compound  space group  method  computed bandgap energy [eV]
triclinic AsNbP₃Ta  P1  HSE06  0.00
rhombohedral Al₂CuNi  R3m  optB86b-vdW  0.00